Simulation summary

formula  case  method  remark  thickness-mode electromechanical coupling coefficient kt² [%]
zinc- and silicon-codoped wurtzite GaN, with 4.17% and 4.17% of cation sites occupied, respectively  stress-free, one quasi-random Ga44Zn2Si2N48 cell  r2SCAN  not checked against measurements  1.4
wurtzite AlN with Mg on 8.33% of the cation sites and O on 8.33% of the anion sites  stress-free, one quasi-random Al44Mg4N44O4 cell  PBEsol  the same calculation in r2SCAN+rVV10 missed its lab check  9.0
magnesium- and germanium-codoped wurtzite AlN, with 16.7% and 16.7% of cation sites occupied, respectively  stress-free, one quasi-random Al32Mg8Ge8N48 cell  r2SCAN+rVV10  this method missed its lab check  5.8
wurtzite AlN doped with 25% La on the cation sites  stress-free, one quasi-random Al36La12N48 cell  r2SCAN  the same calculation in r2SCAN+rVV10 missed its lab check  3.0
wurtzite Al₀.₆₇Sc₀.₃₃N doped with 2.08% Gd on the cation sites  stress-free, one quasi-random Al31Sc16GdN48 cell  LDA  the same calculation in r2SCAN+rVV10 missed its lab check  26.5
wurtzite AlN with Be on 16.7% of the cation sites and Sn on 16.7% of the cation sites  stress-free, one quasi-random Al32Be8Sn8N48 cell  PBEsol  the same calculation in r2SCAN+rVV10 missed its lab check  6.1
wurtzite GaN doped with 16.7% Sc on the cation sites  (0001) film at -1% biaxial strain, one quasi-random Ga40Sc8N48 cell  r2SCAN  not checked against measurements  2.4
wurtzite Ga₀.₇₅Sc₀.₂₅N doped with 50% Al on the cation sites  stress-free, one quasi-random Al24Sc12Ga12N48 cell  r2SCAN  not checked against measurements  11.6